Calculated properties

SnZnO₃ (R32, #155); vdW-DF-cx; mean electron mass 0.19 m_e
ordered Ta₁.₅Nb₁.₅Si₂ (Amm2, #38); DFT-r2SCAN; energy of formation -0.6 eV/atom
SnCuIn₂ (C2/m, #12), at 0.5 GPa; DFT-PBEsol; volume 22 Å³/atom
RuMg₃C₄ (Immm, #71); DFT-PBEsol; density of states within about 0.2 eV of the Fermi level 0.381 states/eV per atom